Task: estimate the r2SCAN+rVV10 shifted to the HSE06 gap result for In(TeO3)Br (P21/c).
Answer: zero-frequency electronic refractive index 2.07, high-frequency dielectric constant 4.30, real part of the complex refractive index at 589 nm 2.14, zero-frequency electronic birefringence Δn(0) 0.174, optical anisotropy Δn (589 nm) 0.190 and Abbe number V<sub>d</sub> 25

Task: estimate the r2SCAN shifted to the HSE06 gap result for tetragonal Rb<sub>4</sub>CuZn<sub>3</sub>F<sub>12</sub> (#139).
Answer: zero-frequency electronic refractive index 1.50, high-frequency dielectric constant 2.25, real part of the complex refractive index at 589 nm 1.51, zero-frequency electronic birefringence Δn(0) 0.012, optical anisotropy Δn (589 nm) 0.013 and Abbe number V<sub>d</sub> 84

Task: estimate the r2SCAN shifted to the HSE06 gap result for monoclinic GeSiON<sub>2</sub> (#8).
Answer: zero-frequency electronic refractive index 1.82, high-frequency dielectric constant 3.33, real part of the complex refractive index at 589 nm 1.85, zero-frequency electronic birefringence Δn(0) 0.085, optical anisotropy Δn (589 nm) 0.089 and Abbe number V<sub>d</sub> 51

Task: estimate the r2SCAN+rVV10 shifted to the HSE06 gap result for monoclinic C<sub>4</sub>H<sub>14</sub>Cl<sub>4</sub>N<sub>2</sub>Pd (#14).
Answer: zero-frequency electronic refractive index 1.89, high-frequency dielectric constant 3.59, real part of the complex refractive index at 589 nm 2.04, zero-frequency electronic birefringence Δn(0) 0.124, optical anisotropy Δn (589 nm) 0.284 and Abbe number V<sub>d</sub> 4.6